Calculated properties

We ran r²SCAN+rVV10 on the etch step Br2(g) → Br (on 1 Hf and 1 O) + Br (on 2 Hf) (Br2 breaking its Br-Br bond) on m-HfO2(001), clean surface (1.06 nm² surface cell) (remark: the saddle covers only a later part of the step; the surface is metastable, as it has a lower form) and found that its Bader charge of the reacting Hf at the TS is 2.65 e and its Bader charge of the reacting O at the TS is -1.03 e.
We ran r²SCAN+rVV10 on the reaction O-H* + HfCp2Cl2 → O-Hf(C5H5)Cl2* + CpH (HfCp2Cl2 = dichlorobis(cyclopentadienyl)hafnium) on amorphous SiO2 with 4.1 OH per nm² (1.45 nm² cell) (remark: one patch of a glass that a learned potential made; the slab has a lower form) and found that its net Bader charge of the reacting Hf atom at the TS is 2.42 e.